DFT results

At the r2SCAN level, Ti2Cu2P3 (P63/mmc) shows a ΔH_f of -0.79 eV/atom.

According to r2SCAN+rVV10, the (001) surface of anorpiment (arsenic trisulfide) has a surface energy γ of 0.15 J/m2.